DFT results

VGaMg2P4 (I-4, #82), neutral gallium-on-vanadium antisite defect, periodic cell with 32 atoms; PBEsol; mean outward displacement of first-shell atoms from the defect site: 0.092 Å; maximum host-atom displacement Δr_max: 0.168 Å
LuNaO2 (I41/amd, #141), lead atom occupying a sodium lattice site, substituted fraction x = 1/8; r²SCAN; net magnetic moment of the simulation cell (spin only): 1 μB; highest spin moment of any atom: 0.279 μB
In2PSb (R3m), Te substituting for Sb, 1 in 7; PBEsol; density of states within about 0.4 eV of the Fermi energy: 0.120 states/eV per atom
HfZrAu4 (C2/m), (100) surface, 17.4 Å film; PBEsol; work function: 5.26 eV
Ca3AsCl3 (Pm-3m, #221), neutral chlorine-on-arsenic antisite defect, periodic cell with 28 atoms; r²SCAN; mean outward displacement of first-shell atoms from the defect site: 0.092 Å; maximum host-atom displacement Δr_max: 0.092 Å
4H-carborundum, aluminum atom occupying a silicon lattice site (site 2 of 2), substituted fraction x = 1/16; r²SCAN; lattice parameter along the a axis: 3.084 Å; unit cell dimension c: 10.13 Å; average bond length at the dopant site (4 nearest neighbors): 1.972 Å; relative change in volume per atom: 1.042 %
BaSeO3 (P21/m), (010) surface, 8.5 Å film; PBE (remark: doubtful: it includes the strain energy of another functional's geometry); surface energy σ: 0.44 J/m²
lutetium orthoniobate (P21, #4); PBE; Debye temperature Θ_D from the average sound velocity: 458.4 K
V2ZrO6H2 (P-3m1, #164), 2D sheet, layer count 2; PBEsol; E_vac − E_VBM: 7.82 eV
post-stishovite silicon(IV) oxide, +0.8% biaxial strain in the (100) plane; PBEsol; lattice parameter along the a axis: 4.165 Å; unit-cell edge length b: 4.228 Å; unit cell dimension c: 2.705 Å
sodium bismuth disulfide (R-3m, #166), (11-20) surface plane, 4.0 Å thick film; HSE06; E_vac − E_VBM: 5.39 eV
rocksalt titanium(III) nitride; PBE; density of states within about 0.2 eV of the Fermi energy: 0.424 states/eV per atom; average Fermi velocity: 7.039 10⁵ m/s
Cu2SrSb2 (P4/nmm, #129), (100) surface plane, 6.9 Å thick film; PBE; nearest-neighbor distance averaged over all atoms: 2.776 Å; vertical distance between the film's topmost and bottommost nuclei: 4.971 Å; minimum atomic pair distance r_min: 2.582 Å
CoIn2Na3O6 (C2/m, #12); MACE-MPA-0 (machine-learned potential); cell volume per atom: 12.2 Å³/atom
BiSbSeTe2 (P21/m, #11), 2D sheet, layer count 3; MACE-MPA-0+D3(BJ) (machine-learned potential); cleavage energy E_cl: 0.45 J/m²
MnVP2 (Pmn21), (010) surface, 5.3 Å film; PBE (remark: doubtful); density of states within about 0.2 eV of the Fermi energy: 0.953 states/eV per atom